DFT-r2SCAN gives Nb at the Mo position (Nb_Mo) (site 1 of 2) in alpha-MoNiO4 (1/4 substitution) a net μ_spin per cell of 7 μ_B and a highest spin moment of any atom of 1.640 μ_B. DFT-r2SCAN predicts that Pb at the Al position (Pb_Al) (6-fold site) in Al7Ag2Y3 in C2/m (1/21 substitution) has a ΔE_sub of 1.16 eV. r2SCAN+D3(BJ) predicts that a two-dimensional (2D) nanosheet of FeSr2O3Br in P4/nmm (layer number N = 1) has an avg. NN distance r_NN of 2.271 Å, a separation of the outermost nuclei along the surface normal of 12.72 Å and a length of lattice vector a of 3.927 Å. DFT-PBEsol gives Zn at the In position (Zn_In) (site 2 of 2) in In3AuTi4 in P4/mmm (1/12 substitution) a ΔE_sub of 0.15 eV. BEEF-vdW predicts that the (110) GeTe2 surface in I-42d (t_film = 10.3 Å) has an ionization energy of 5.25 eV. DFT-r2SCAN gives the neutral N self-interstitial (N_i) in VTa3N4 in P-6m2 (pure-element reservoirs, 32-atom supercell) a defect formation energy of 4.37 eV. OFR2 predicts that the (110) TiZnO3 surface in Cmc2_1 (t_film = 11.8 Å) has a conduction band minimum below the vacuum level of 4.00 eV. vdW-DF3-opt1 gives the (101) Al3Cu2Ni surface in P4/mmm (t_film = 11.2 Å) (remark: doubtful: it includes the strain energy of another functional's geometry) a specific surface energy of 1.71 J m⁻². DFT-PBEsol predicts that Ta substituting for Co in CoPt3 in Pm-3m (1 in 8) (remark: doubtful) has a ΔE_sub of -2.63 eV. DFT (LDA) gives the neutral As vacancy (V_As) (site 8 of 8) in Ga7InAs8 in Pm (pure-element reservoirs, 32-atom supercell) (remark: doubtful: it includes the strain energy of another functional's geometry) a defect formation energy of 3.21 eV. DFT-r2SCAN predicts that Zn at the vanadium position (Zn_V) in palmierite-type V2Sr3O8 (1/4 substitution) (remark: doubtful: the cell's symmetry or starting geometry may have kept it from a lower structure) has a calculated HOMO-LUMO gap of 0.000 eV. DFT-r2SCAN gives MnUBa2S6 in Fm-3m a calculated E_g of 0.47 eV. BLYP gives Mn substituting for Mo in RbMo3S3 in P63/m (8.33% Mn) (remark: doubtful: the moment doesn't fit the electron count, so bands are partly filled on this k-mesh) a net μ_spin per cell of 1.667 μ_B and a highest spin moment of any atom of 1.749 μ_B. DFT-r2SCAN gives the (11-20) Cu4AgPt2 surface in R3m (t_film = 4.0 Å) a specific surface energy of 1.81 J m⁻². rev-vdW-DF2 predicts that Hf4S5SeTe2 in Pm has a calculated E_g of 0.00 eV. DFT-r2SCAN predicts that Pb8STe7 in P-1 has a length of lattice vector a of 4.573 Å, a lattice parameter b of 7.914 Å and a length of lattice vector c of 15.82 Å.